DFT results

- transition structure for formation of TiHCl<sub>3</sub> and AlH<sub>2</sub>(CH<sub>3</sub>) via gas-phase ligand exchange of Ti(CH<sub>3</sub>)Cl<sub>3</sub> with AlH<sub>3</sub>, step 1 of the 2-step singlet mechanism: ωB97X-D3(BJ) length of the Ti–C bond that is cleaved in the reaction 2.07 Å, Ti-C Mayer bond order (bond broken by the reaction) 1.10, length of the Al–H bond that is cleaved in the reaction 1.61 Å, Al-H Mayer bond order (bond broken by the reaction) 0.60, d(Ti–H) for the bond formed by the reaction 1.97 Å, Ti-H Mayer bond order (bond formed by the reaction) 0.33
- 4-layer stack of H-MoTe2 in AbA BaB AcA CaC stacking, stacking sequence read from the bottom up, capital letters denote anions: rev-vdW-DF2 (remark: not checked against measurements) lattice constant set equal to that of the freestanding monolayer 3.523 Å, areal binding energy per interlayer interface 23.64 meV/Å², potential step (top vacuum minus bottom vacuum) -58.1 mV, vertical 2D polarization (up is positive) -0.514 pC/m
- rutile TiO2 with 6 Sn for Ti in 8 formula units, one quasi-random cell, stress-free, space group Cm, the ideal rutile cell's axes a ≤ b: PBEsol on r2SCAN+rVV10 geometries (remark: not checked against measurements) average BEC of O along a -2.32 e, ⟨Z*<sub>bb</sub>⟩ of O -2.32 e, ⟨Z*<sub>cc</sub>⟩ of O -2.61 e
- otherwise H-covered Ge(110), reaction SiH3Cl(g) → SiH3* + Cl* (dissociative adsorption) at two bonded surface atoms (bare Ge and bare Ge), 1.36 nm² cell: transition-state theory on HSE06-D3(BJ)//r2SCAN+rVV10 (remark: r2SCAN+rVV10 missed its lab check on barriers) log10 of the reaction rate per free site in s⁻¹ from the gas at 1 Torr and 300 °C 1.1, log10 of the reaction rate per free site in s⁻¹ from the gas at 1 Torr and 400 °C 1.2, log10 of the reaction rate per free site in s⁻¹ from the gas at 1 Torr and 500 °C 1.3, common logarithm of the rate constant in s⁻¹ for the adsorbed reactant to cross the barrier at 300 °C 7.3, common logarithm of the rate constant in s⁻¹ for the adsorbed reactant to cross the barrier at 400 °C 7.9, common logarithm of the rate constant in s⁻¹ for the adsorbed reactant to cross the barrier at 500 °C 8.4
- amorphous InGaZnO4 (cooled at 3 K/ps), In atom (bonded to 6 O; 3.91 Å from the defect) at an O vacancy (charge 0; the missing O was bonded to 1 In, 1 Ga and 1 Zn; nearest metals In at 1.7 Å, Zn at 2.0 Å, Ga at 2.1 Å, Zn at 2.8 Å and Ga at 3.1 Å): HSE06 on r2SCAN geometries (remark: such values missed their lab check, which had only other elements; a learned potential made the glass; it may ionize in a larger cell) ¹¹⁵In nuclear quadrupole coupling constant (C_Q) 187 MHz
- an O vacancy near the interface of HfO2/SiO2 on Si(001), 4.5 Å into the amorphous HfO2 from interface 2, the first interface of SiO2 with HfO2, at a site bonded to 3 Hf: DFT-r2SCAN (remark: one site in one model; a nearby site is lower; a lower state of another sort isn't counted; not converged with the cell's size; a lower structure may be missing; the same calculation in HSE06 missed its lab check) U_eff (q = +1) -0.86 eV
- orthorhombic (Pca2_1) Hf<sub>0.5</sub>Zr<sub>0.5</sub>O<sub>2</sub>(001) ferroelectric capacitor with Hf(0001) electrodes at zero bias, 8 cation planes thick, ordered alloy, hcp Hf strained to fit the film, abrupt single-domain model, polarization counted from cubic fluorite, at the interface that the polarization points away from: r2SCAN+rVV10 (remark: not checked against measurements; the electrode is strained by up to 5.1%) number of contacts per unit area between film O and electrode Hf atoms 22.7 per nm², minimum distance between O in the film and Hf in the electrode 2.15 Å, avg. contact length, film O to electrode Hf 2.24 Å, area-normalized count of contacts between Hf in the film and Hf in the electrode 12.6 per nm², shortest contact length between film Hf and electrode Hf atoms 3.07 Å, mean separation of contacting Hf atoms, one in the film and one in the electrode 3.50 Å
- SiO<sub>2</sub>(101) (α-cristobalite, single SiOH: 4.9 nm⁻²), surface Si atom (bonded to 3 O, and to O of the adsorbate; 1.4 Å below the adsorbate-free surface's top heavy atom) beside reacted atomic O (turned into HO2 (with OH from the slab, on Si)), surface concentration Γ = 0.61 nm⁻²: HSE06 ΔSCF on r2SCAN+rVV10 geometries (remark: its lab check passed, but had no case like this; other products may be lower) Si 2p3/2 XPS binding energy referred to the vacuum level of the surface before adsorption and calibrated to a single measured peak 108.72 eV, binding energy offset of the silicon 2p3/2 photoemission peak from the substrate's own peak 0.03 eV
- bare Ru(0001), tricarbonyl(trimethylenemethane)ruthenium adsorbed on a full inhibitor layer of butylamine (bound by BuNH2 → C4H10N* + ½ H2; 2.5 per nm²), less one molecule per cell,, 1.57 nm² cell: transition-state theory on r2SCAN+rVV10 (remark: not checked against measurements; with estimated vibrations) Arrhenius parameter E<sub>a</sub> of molecular desorption at 250 °C 4.01 eV, log10 of the pre-exponential factor for molecular desorption in s⁻¹ at 250 °C 18.2, lg(k<sub>des</sub>/s⁻¹), molecular desorption, T = 150 °C -29.6, lg(k<sub>des</sub>/s⁻¹), molecular desorption, T = 250 °C -20.5, lg(k<sub>des</sub>/s⁻¹), molecular desorption, T = 350 °C -14.3
- gas-phase dissociative electron attachment e⁻ + Hdmap → CH3CH(CH2)OH + NMe2⁻, parent molecule: 1-dimethylamino-2-propanol: r2SCAN-D4//ωB97X-D3(BJ) (remark: not checked against measurements) reaction threshold energy from thermochemistry at 0 K 2.63 eV
- diamond cubic Si [Fd-3m], Ge on Si's site next to a vacancy of Si, net spin 0 μB at charge 0 and 1 μB at charge -1, in a metastable form at charge -1: HSE06 + one-dimensional multiphonon theory (remark: the spin is unsure; from an extrapolated curve; other routes probably dominate; such values missed their lab check badly, and real capture can be far faster) direct multiphonon-emission cross section for valence-band hole capture at room temperature, q = -1 5.7e-22 cm², direct multiphonon-emission cross section for valence-band hole capture at 450 K, q = -1 6.9e-20 cm², direct multiphonon rate coefficient for hole capture at room temperature into the defect with initial charge q = -1 8.8e-15 cm³/s, E<sub>a</sub> of the hole-capture cross-section σ<sub>p</sub>(T) around 300 K (initial charge state q = -1) 0.33 eV
- gaseous Mo(NtBu)H2, name: (tert-butylimido)dihydridomolybdenum: ωB97M-V//ωB97X-D3(BJ) E(cation, optimized) − E(cation, neutral geometry) -1.48 eV, energy of the optimised anion relative to the vertically formed anion -0.25 eV